According to DFT-PBEsol, As substituting for Te (3-fold site) in AgInZrTe3 in P-1 (1 in 18) has a computed HOMO-LUMO gap of 0.000 eV.

According to hybrid DFT (HSE06), the (100) facet of CdCaBaPAs in Cmc2₁ (8.7 Å film) has a computed E_g (direct) of 1.353 eV.

According to DFT-PBEsol, NiPd₂CoMn₄ in I4/mmm has a mean atomic volume of 13.1 Å³/atom.

According to DFT (LDA), Bi-site Sb in BiZrY in I4/mmm (1 in 10) (remark: doubtful: it includes the strain energy of another functional's geometry) has a substitution energy E_sub of -0.67 eV.